Simulation summary

When CaNi₆Zn₆ [No. 71] is calculated with r2SCAN, the unscreened Drude plasma energy is 4.17 eV, the minimum unscreened plasma energy over polarizations is 3.04 eV, the lowest-energy plasmon is 13.27 eV, the negative of the ratio of the real to the imaginary part of the permittivity at 633 nm is 0.59, the solar-weighted absorptance of an optically thick sample is 34 % and the daylight transmission at 10 nm thickness is 29 %.
When Y₆Pd₅Au [No. 71] is calculated with r2SCAN, the unscreened Drude plasma energy is 5.86 eV, the minimum unscreened plasma energy over polarizations is 5.63 eV, the lowest-energy plasmon is 11.11 eV, the negative of the ratio of the real to the imaginary part of the permittivity at 633 nm is 0.66, the solar-weighted absorptance of an optically thick sample is 39 % and the daylight transmission at 10 nm thickness is 51 %.
We ran r2SCAN on Y2Ni4SnGe3 [P-4m2] and found that its unscreened Drude plasma energy is 4.88 eV, its minimum unscreened plasma energy over polarizations is 4.62 eV, its lowest-energy plasmon is 15.90 eV, its negative of the ratio of the real to the imaginary part of the permittivity at 633 nm is 0.16, its solar-weighted absorptance of an optically thick sample is 43 % and its daylight transmission at 10 nm thickness is 37 %.
We ran r2SCAN on SrCaZn [I4mm] and found that its unscreened Drude plasma energy is 3.96 eV, its lowest-energy plasmon is 9.44 eV, its negative of the ratio of the real to the imaginary part of the permittivity at 633 nm is 1.5, its solar-weighted absorptance of an optically thick sample is 32 %, its daylight transmission at 10 nm thickness is 55 % and its hyperbolic window width is 0.00 eV.
When Sc₂NiIn [No. 123] is calculated with r2SCAN, the unscreened Drude plasma energy is 4.75 eV, the minimum unscreened plasma energy over polarizations is 4.40 eV, the lowest-energy plasmon is 12.98 eV, the solar-weighted absorptance of an optically thick sample is 47 %, the daylight transmission at 10 nm thickness is 30 % and the hyperbolic window width is 0.00 eV.
We ran r2SCAN on Mg₆Pd₁₀Ag [No. 162] and found that its unscreened Drude plasma energy is 5.03 eV, its minimum unscreened plasma energy over polarizations is 4.62 eV, its lowest-energy plasmon is 6.94 eV, its negative of the ratio of the real to the imaginary part of the permittivity at 633 nm is 0.53, its solar-weighted absorptance of an optically thick sample is 34 % and its daylight transmission at 10 nm thickness is 31 %.
When CrH₂ [No. 139] is calculated with r2SCAN, the unscreened Drude plasma energy is 2.55 eV, the minimum unscreened plasma energy over polarizations is 2.44 eV, the lowest-energy plasmon is 7.40 eV, the solar-weighted absorptance of an optically thick sample is 54 %, the daylight transmission at 10 nm thickness is 31 % and the hyperbolic window width is 0.00 eV.
We ran r2SCAN on Mg₆Ir₇Al₁₆ [No. 225] and found that its unscreened Drude plasma energy is 2.95 eV, its lowest-energy plasmon is 18.56 eV, its negative of the ratio of the real to the imaginary part of the permittivity at 633 nm is 0.19, its solar-weighted absorptance of an optically thick sample is 41 %, its daylight transmission at 10 nm thickness is 31 % and its ⟨ε2^inter⟩ (800–2500 nm) is 46.